Computed values

IrRh (No. 59), (100) facet, 12.1 Å thick film
functional: r2SCAN+SOC
electron work function: 4.71 eV

MgScPd₆ (No. 123), neutral Mg-on-Pd antisite (Mg_Pd) (next to 8 Pd and 4 Sc), 32 atoms/cell
functional: BEEF-vdW
N(E) within ~0.4 eV of EF: 0.685 states/eV per atom

Sr₂Pd₄In₃Ga (No. 115), K-for-Sr substitution (K_Sr), site fraction 1/8
functional: r2SCAN meta-GGA
N(E) within ~0.4 eV of EF: 0.456 states/eV per atom

SrO₆Cl₂ (No. 43)
functional: HSE06 hybrid DFT
calculated maximum bandgap in the neighbourhood of the Fermi energy: 7.163 eV
calculated E_gap (HOMO-LUMO): 7.163 eV

LuScO₃ (No. 62), (100) facet, 11.3 Å thick film
functional: r2SCAN+rVV10
surface energy γ: 1.71 J/m2

CaSc₂Zn₉ (No. 12), neutral Zn-on-Sc antisite (Zn_Sc), 36-site supercell, all Δμ = 0 relative to the elemental phases
functional: r2SCAN meta-GGA
E_form: 1.15 eV

Ti8Nb (I4/mmm), (110) surface, 18.4 Å film
functional: DFT (PBEsol)
N(E) within ~0.2 eV of EF: 1.778 states/eV per atom

SnSb₂Te₄ (No. 166), Nb-for-Sb substitution (Nb_Sb), site fraction 1/8
functional: HSE06 hybrid DFT
remark: doubtful: it includes the strain energy of another functional's geometry
substitutional energy: -0.36 eV

MoRu₂Si (No. 123), (110) facet, 6.0 Å thick film
functional: HSE06 hybrid DFT
remark: doubtful: it includes the strain energy of another functional's geometry
surface energy γ: 2.77 J/m2

gamma-GaSe (No. 160), Na-for-Ga substitution (Na_Ga) (site 1 of 2), site fraction 1/14
functional: r2SCAN+D3(BJ)
substitutional energy: 0.41 eV

Ge₃Si (No. 11), (001) facet, 13.0 Å layer with hydrogen surface passivation
functional: HSE06 hybrid DFT
nucleus-to-nucleus film thickness excluding hydrogen atoms: 10.50 Å
smallest separation between two non-hydrogen atoms: 2.390 Å

In₃Al₂N₄As (No. 160)
functional: HSEsol
N(E) within ~0.2 eV of EF: 0.050 states/eV per atom

HfZr₂S₂Te₄ (No. 8)
functional: r2SCAN+D3(BJ)
density: 6.055 g/cm³
average nearest-neighbor distance: 2.692 Å
cell length a: 20.10 Å
b: 3.878 Å
cell parameter along the c axis: 6.584 Å
conventional-cell β: 91.14 degrees

Sc₃FeIn₃Ge₂ (No. 189), (10-10) facet, 6.1 Å thick film
functional: HSE06 hybrid DFT
calculated VBM–CBM gap: 0.00 eV

PtS₂, ultrathin sheet
functional: HSEsol
calculated maximum bandgap in the neighbourhood of the Fermi energy: 2.638 eV
calculated E_gap (HOMO-LUMO): 2.638 eV

Rb2CrF5 (P4/mmm), S substituting for F (2-fold site), 1 in 20
functional: r2SCAN meta-GGA
calculated maximum bandgap in the neighbourhood of the Fermi energy: 1.832 eV
calculated E_gap (HOMO-LUMO): 0.190 eV

TiSn₃S₈ (No. 156), neutral missing S atom (v_S) (site 1 of 8), 48-site supercell, all Δμ = 0 relative to the elemental phases
functional: r2SCAN+rVV10
E_form: 2.34 eV

SnZnSSe, Br-for-Se substitution (Br_Se) in a sheet, Br doping level: 25%
functional: DFT-LDA
calculated E_gap (HOMO-LUMO): 0.000 eV

Sr₃Ca₃V₄O₁₄ (No. 65)
functional: r2SCAN meta-GGA
average nearest-neighbor distance around Ca (CN = 9): 2.626 Å

ScIrAu2 (P4/mmm), neutral Au-on-Ir antisite, 32-atom cell
functional: HSE06 hybrid DFT
N(E) within ~0.4 eV of EF: 0.202 states/eV per atom

SnTaVS₆ (No. 8), ultrathin sheet, number of layers: 1
functional: DFT-LDA
remark: doubtful: it includes the strain energy of another functional's geometry
ΔHf: -0.83 eV/atom

Y₃Sb₂Se (No. 164), (11-20) facet, 6.4 Å thick film
functional: r2SCAN meta-GGA
electron work function: 3.53 eV

Mg₃Y₃IrPt₂ (No. 157), neutral Pt-on-Mg antisite (Pt_Mg), 27-site supercell, all Δμ = 0 relative to the elemental phases
functional: MACE-MPA-0 (machine-learned potential)
E_form: -0.55 eV

AuCu8 (I4/mmm), (100) surface, 11.6 Å film
functional: r2SCAN meta-GGA
electron work function: 4.34 eV